First-principles data

TaN(001)/a-Al₂O₃/TaN(001) (+4.8 O/nm²), interstitial O (2.0 Å into the amorphous Al2O3 from the electrode's outer plane; nearest its centre are O at 0.0 Å, Ta at 1.8 Å and Al at 1.9 Å) in a stack by PBEsol on r²SCAN geometries (remark: atoms' shifts narrowly missed their lab check; one small model of the interface; the stack has a lower, rebuilt form; includes a wider rearrangement of the stack; atoms move off their sites) => initial-state Ta 4f XPS shift produced by the defect at a single atomic site 1.8 Å from its center -0.09 eV, initial-state Al 2p XPS shift produced by the defect at a single atomic site 1.9 Å from its center -0.70 eV, defect-induced O 1s XPS binding energy shift in the initial-state approximation for the one atom of the lower-valued of 2 types located 2.5 Å from the center of the defect -0.66 eV, defect-induced chemical shift of the oxygen 1s binding energy (initial state, one atom, higher-valued of 2 environments at 2.5 Å from the defect centre) -0.31 eV, initial-state O 1s XPS shift produced by the defect at a single atomic site 2.8 Å from its center -0.87 eV, initial-state N 1s XPS shift produced by the defect at a single atomic site 2.9 Å from its center -0.18 eV